## α-cristobalite SiO2(101) with 4.9 single silanols per nm², C atom (in C3H11HfO6Ti; bonded to 3 H and O; one of 3 alike) of the adsorbed product of the step Hf-O-H* + Ti(OMe)4 → Hf-O-Ti(OMe)3* + MeOH (earlier: HfCl4 binds at O-H and loses Cl as HCl, then H2O replaces the grafted group's Cl with OH, releasing HCl (three times)), coverage 0.61 per nm²
r2SCAN on r2SCAN+rVV10 geometries results
remark: the product may have lower forms
ground-state Bader charge of C: 0.55 e
Bader charge on C in the core-hole state, including the charge of the hole: -0.55 e
change in adsorbate Bader electron population from the ground state to the core-hole state (overestimates electron transfer): 0.07
range of initial-state C 1s core-level shifts among like atoms (max − min): 0.45 eV

## Ni₂Al₃ (P-3m1, No. 164), V_Al–C complex, minimum-energy Al position, C coordination: 4 Ni + 1 Al
r²SCAN results
net Bader charge of carbon: -0.82 e
C Bader volume: 11.4 Å3

## a-InGaZnO₄ with OH coverage of 6.9 nm⁻², C atom (bonded to 3 H and Ga; one of 3 alike) of intact adsorbed GaMe3, surface coverage 0.86 nm⁻²
r2SCAN on r2SCAN+rVV10 geometries results
remark: one small patch, and a learned potential made the glass; the surface is metastable, as it has a lower form; at best metastable, as a reacted form is lower
ground-state Bader charge of C: -0.36 e
Bader charge on C in the core-hole state, including the charge of the hole: -1.20 e
change in adsorbate Bader electron population from the ground state to the core-hole state (overestimates electron transfer): 0.09
range of initial-state C 1s core-level shifts among like atoms (max − min): 0.35 eV

## monoclinic HfO₂ (-111) surface after fluorination (18.3 × 10¹⁴ F atoms/cm²), C atom (bonded to H and 2 C; one of 3 alike) of intact adsorbed pyridine, surface coverage 0.76 nm⁻²
r2SCAN on r2SCAN+rVV10 geometries results
remark: the surface is metastable, as it has a lower form; a bond of the surface opens
ground-state Bader charge of C: 0.02 e
Bader charge on C in the core-hole state, including the charge of the hole: -1.23 e
change in adsorbate Bader electron population from the ground state to the core-hole state (overestimates electron transfer): 0.10
range of initial-state C 1s core-level shifts among like atoms (max − min): 0.34 eV

## α-Al₂O₃ (0001) (hydroxylated, bridging OH: 15.3 nm⁻²), C atom (bonded to 2 H, C and Ga; one of 3 alike) of intact adsorbed GaEt3, surface coverage 0.73 nm⁻²
r2SCAN on r2SCAN+rVV10 geometries results
ground-state Bader charge of C: -0.39 e
Bader charge on C in the core-hole state, including the charge of the hole: -1.18 e
change in adsorbate Bader electron population from the ground state to the core-hole state (overestimates electron transfer): 0.10
range of initial-state C 1s core-level shifts among like atoms (max − min): 0.10 eV

## Mo(110) with half a monolayer of O adsorbed at three-fold hollows in a (2×1) pattern, C atom (bonded to 3 H and C) of intact adsorbed butanal, surface coverage 0.89 nm⁻²
r2SCAN on r2SCAN+rVV10 geometries results
remark: the hole is probably overscreened in this small cell
Bader charge on C in the core-hole state, including the charge of the hole: -1.09 e
change in adsorbate Bader electron population from the ground state to the core-hole state (overestimates electron transfer): 0.31

## NiAl (Pm-3m, No. 221), V_Al–C complex, C with 5 Ni and 1 Al neighbors, host Ni shifted off the regular lattice positions
r²SCAN results
net Bader charge of carbon: -1.18 e
C Bader volume: 9.0 Å3

## gaseous isopropoxodimethylindium (InMe2(OiPr)), C atom (bonded to 3 H and In; one of 2 alike), isolated molecular species
r2SCAN on r2SCAN+rVV10 geometries results
ground-state Bader charge of C: -0.38 e
Bader charge on C in the core-hole state, including the charge of the hole: -1.20 e
range of initial-state C 1s core-level shifts among like atoms (max − min): 0.10 eV

## fully oxygen-covered TiN(111), with the O adatoms extending the N sublattice and a third of them carrying H, C atom (in C6H16N, which has no bond to the surface; bonded to 2 H, N and C; one of 3 alike) of reacted NEt3 (turned into C6H16N (with H from the slab, with no bond to the surface)), surface coverage 1.08 nm⁻²
r2SCAN on r2SCAN+rVV10 geometries results
remark: an idealized termination; other products may be lower; the hole is probably overscreened in this small cell; a charge-transfer final state, so the main line may lie higher
Bader charge on C in the core-hole state, including the charge of the hole: -0.79 e
change in adsorbate Bader electron population from the ground state to the core-hole state (overestimates electron transfer): 0.60

## bare Ta(110), C atom (in C8H10O2Ru; bonded to 3 H and C; one of 2 alike) of the adsorbed product of the step Ru(dmbd)(CO)3 → Ru(dmbd)(CO)2* + CO* (dmbd = 2,3-dimethylbutadiene), coverage 0.81 per nm²
r2SCAN on r2SCAN+rVV10 geometries results
remark: the product may have lower forms
ground-state Bader charge of C: 0.00 e

## Ni₂Si (Pnma, No. 62), interstitial C diffusion, highest-energy transition state of (100) in-plane migration, C with 4 Ni and 2 Si neighbors
r²SCAN results
net Bader charge of carbon: -1.51 e
C Bader volume: 9.2 Å3

## (2×1)-reconstructed Si(100) surface with one Si–OH and one Si–H per dimer, all Si–OH on the same side of the row, C atom (bonded to 3 H and O; one of 4 alike) of intact adsorbed Hf(OMe)4, surface coverage 0.85 nm⁻²
r2SCAN on r2SCAN+rVV10 geometries results
ground-state Bader charge of C: 0.52 e
Bader charge on C in the core-hole state, including the charge of the hole: -0.57 e
change in adsorbate Bader electron population from the ground state to the core-hole state (overestimates electron transfer): 0.08
range of initial-state C 1s core-level shifts among like atoms (max − min): 0.39 eV

## bare RuAl(110), C atom (in CO; bonded to O, and to Ru of the surface) of reacted Co(CO)3(NO) (split into C2CoNO3 (on Al and Ru) and CO (on Ru)), coverage 1.00 per nm²
r2SCAN on r2SCAN+rVV10 geometries results
remark: other products may be lower
ground-state Bader charge of C: 0.91 e
Bader charge on C in the core-hole state, including the charge of the hole: 0.23 e
change in adsorbate Bader electron population from the ground state to the core-hole state (overestimates electron transfer): 1.10

## clean W(110) surface, C atom (bonded to 3 H and C) of intact adsorbed EtCOOH, surface coverage 0.88 nm⁻²
r2SCAN on r2SCAN+rVV10 geometries results
ground-state Bader charge of C: 0.05 e
Bader charge on C in the core-hole state, including the charge of the hole: -1.13 e
change in adsorbate Bader electron population from the ground state to the core-hole state (overestimates electron transfer): 0.37

## clean Ir(111) surface, C atom (bonded to 2 F and C, and to Ir of the surface; one of 2 alike) of intact adsorbed hexafluorobutadiene, surface coverage 0.98 nm⁻²
r2SCAN on r2SCAN+rVV10 geometries results
ground-state Bader charge of C: 1.07 e
Bader charge on C in the core-hole state, including the charge of the hole: 0.26 e
change in adsorbate Bader electron population from the ground state to the core-hole state (overestimates electron transfer): 0.91

## bare Cu(111), C atom (bonded to 2 N, and to Cu of the surface) of intact adsorbed 1,3-dimethylimidazol-2-ylidene, coverage 1.14 per nm²
r2SCAN on r2SCAN+rVV10 geometries results
ground-state Bader charge of C: 0.81 e
Bader charge on C in the core-hole state, including the charge of the hole: -0.14 e
change in adsorbate Bader electron population from the ground state to the core-hole state (overestimates electron transfer): 0.84

## 4H-SiC, (P_Si + O_C) complex, 4H structure, charge state +1, at the silicon site coordinated by 4 C at 1.88 to 1.89 Å and the carbon site coordinated by 4 Si at 1.88 to 1.90 Å
r²SCAN results
mean Bader charge on 2 C atoms at 3.7 Å from the defect centre: -2.73 e
mean Bader charge on 2 Si atoms at 4.2 Å from the defect centre: 2.75 e

## Si-terminated bare CoSi₂(111) surface (outermost trilayer Si-Co-Si), C atom (bonded to 2 O and C) of intact adsorbed acetic acid, surface coverage 0.91 nm⁻²
r2SCAN on r2SCAN+rVV10 geometries results
remark: at best metastable, as a reacted form is lower
ground-state Bader charge of C: 1.57 e
Bader charge on C in the core-hole state, including the charge of the hole: 0.31 e
change in adsorbate Bader electron population from the ground state to the core-hole state (overestimates electron transfer): 1.07

## (0001) face of ruthenium with 25% of its hcp hollows filled by oxygen in a 2×2 superstructure, C atom (bonded to O and 2 C; one of 2 alike) of intact adsorbed acetylacetone (enol), surface coverage 0.99 nm⁻²
r2SCAN on r2SCAN+rVV10 geometries results
ground-state Bader charge of C: 0.77 e
Bader charge on C in the core-hole state, including the charge of the hole: -0.40 e
change in adsorbate Bader electron population from the ground state to the core-hole state (overestimates electron transfer): 0.98
range of initial-state C 1s core-level shifts among like atoms (max − min): 0.06 eV

## gaseous bis(tert-butylamino)silane (SiH2(NHtBu)2), C atom (bonded to 3 H and C; one of 6 alike), isolated molecular species
r2SCAN on r2SCAN+rVV10 geometries results
ground-state Bader charge of C: -0.02 e
Bader charge on C in the core-hole state, including the charge of the hole: -1.08 e
range of initial-state C 1s core-level shifts among like atoms (max − min): 0.13 eV

## gaseous butanal, C atom (bonded to 2 H and 2 C; C-C 1.50 to 1.52 Å), isolated molecular species
r2SCAN on r2SCAN+rVV10 geometries results
ground-state Bader charge of C: -0.02 e
Bader charge on C in the core-hole state, including the charge of the hole: -1.10 e

## bare GaAs(110), C atom (in C2H6Ga; bonded to 3 H and Ga; one of 2 alike) of reacted GaMe3 (split into C2H6Ga (on As) and CH3 (on Ga)), coverage 0.74 per nm²
r2SCAN on r2SCAN+rVV10 geometries results
remark: other products may be lower
ground-state Bader charge of C: -0.42 e
Bader charge on C in the core-hole state, including the charge of the hole: -1.24 e
change in adsorbate Bader electron population from the ground state to the core-hole state (overestimates electron transfer): 0.28

## clean Co(0001) surface, C atom (in C4H9S; bonded to 2 H and 2 C; one of 2 alike) of reacted BuSH (split into C4H9S (on Co) and H (on Co)), surface coverage 1.19 nm⁻²
r2SCAN on r2SCAN+rVV10 geometries results
remark: other products may be lower
ground-state Bader charge of C: 0.05 e
range of initial-state C 1s core-level shifts among like atoms (max − min): 0.35 eV